Simulation summary

rhombohedral Hf3ZrC2 (#166), rich: C / r²SCAN / surface energy of the lowest termination of the easiest face at the C-rich limit: 1.93 J/m² / work function of the lowest termination of the easiest face at the C-rich limit: 3.66 eV
NbRe (Cmmm), (001) surface / GGA-PBEsol / surface energy: 3.20 J/m²
TiS2 (P-3m1) / r²SCAN / calculated least direct gap: 0.64 eV
LiMgPtSb (F-43m) / r²SCAN+rVV10 / formation energy: -0.65 eV per atom
tetragonal Zr4TaAl3 (#140), (321) slab / GGA-PBEsol / surface energy: 1.99 J/m²
Mg2InSbN4 (Pmn21) / HSE / calculated band gap: 2.29 eV
monoclinic Ta2TeS3 (#11) / r²SCAN / volume: 23.0 Å³ per atom
Ba2PN3 (Cmce) / r²SCAN / depth of the self-trapped hole's level: 0.56 eV / hole self-trapping energy: 0.11 eV
orthorhombic Ta4Mo3Fe (#47), (001) slab / r²SCAN / adsorption energy of H2O by r2SCAN: -0.81 eV / adsorption energy of NH3 by r2SCAN: -1.15 eV / adsorption energy of H2O less that of NH3 by r2SCAN: 0.336 eV
cubic BaMg3O4 (#221) / r²SCAN / calculated band gap: 0.85 eV
tetragonal V2RhIr5 (#123) / r²SCAN / formation energy: -0.52 eV per atom
orthorhombic Ca5LaGeSbN2 (#47) / r²SCAN / volume: 23.0 Å³ per atom
monoclinic Sr3Zn2Ga (#15), (130) slab / r²SCAN / surface energy: 0.55 J/m²
monoclinic LiCu3Ru2O6 (#12) / r²SCAN / density: 6.20 g/cm³ / energy above competing phases: 15 meV/atom / cohesive energy: 4.63 eV/atom
monoclinic Na2Pt2As (#15) / r²SCAN / density: 8.48 g/cm³ / energy above competing phases: 32 meV/atom / cohesive energy: 3.83 eV/atom / states at Fermi level: 0.13 per eV per atom
tetragonal Ga2SiSe (#122) / r²SCAN+rVV10 / bulk modulus: 66 GPa